DFT results

Calculations on AlGa2SbTe6 (P1) (spin polarisation off) with r2SCAN+rVV10 yield an average volume per atom of 32.5 Å³/atom. Calculations on Tl2RaGeTe4 (I-42m) with r2SCAN yield a crystallographic density Dx of 6.89 g/cm3, a decomposition energy ΔEd (compound minus competing phases) of 19 meV/atom and a cohesion energy of 3.01 eV atom⁻¹. With r2SCAN+rVV10, we obtain for La2SiN2S2 (P-1) an average volume per atom of 19.7 Å³/atom. Calculations on Cu2Ni6Co2H5 (P-3m1) with PBEsol yield a B0 of 211 GPa.